When Hf2Zr4C3Sb3 (C2/c) is calculated with r2SCAN, the V$_{zz}$(Hf) is 6.96 ×10²¹ V/m², the η of the EFG at Hf is 0.06, the absolute value of the nuclear quadrupole coupling constant of hafnium is 568 MHz and the highest Hf NQR frequency is 122 MHz.